First-principles data

Crystal; Case; Theory; Remark; Minimum energy thermochemically required for the reaction at 0 K [eV]
gas-phase dissociative electron attachment e⁻ + TaF4(OSiMe3) → TaF3(OSiMe3) + F⁻; -; ωB97M-V//ωB97X-D3(BJ); not checked against measurements; 2.77
gas-phase dissociative electron attachment e⁻ + SnMeBr → SnMe⁻ + Br; -; CCSD(T)//ωB97X-D3(BJ); not checked against measurements; 2.48
gas-phase DEA reaction e⁻ + VF → V⁻ + F; -; PBE0-D3(BJ)//ωB97X-D3(BJ); not checked against measurements; 5.13
gas-phase dissociative electron attachment e⁻ + iPr-fmd → CH3CHNCHNCH(CH3)2⁻ + CH3; parent molecule: the neutral radical of the N,N'-diisopropylformamidinato ligand; PBE0-D3(BJ)//ωB97X-D3(BJ); not checked against measurements; 1.10
the gas-phase dissociative ionization e⁻ + V(O)Me3 → VMe3 + O⁺ + 2 e⁻; -; B2GP-PLYP-D3(BJ)//ωB97X-D3(BJ); not checked against measurements; 20.97
formation of the loosely bound complex GeCl3(NH3)⁻ and a free Cl atom by DEA to GeCl4(NH3) in the gas phase; -; r2SCAN-D4//ωB97X-D3(BJ); not checked against measurements; -0.13
NH2⁺ + IrCl + 2e⁻ fragmentation channel of gas-phase IrCl(NH2) under electron impact; -; CCSD(T)//ωB97X-D3(BJ); "not checked against measurements; a ground state's spin is unsure; spin-contaminated"; 14.68
gas-phase ion-pair process e + CH2FCH2F → CH2F⁺ + CH2F⁻ + e; parent molecule: 1,2-difluoroethane; r2SCAN-D4//ωB97X-D3(BJ); not checked against measurements; 12.84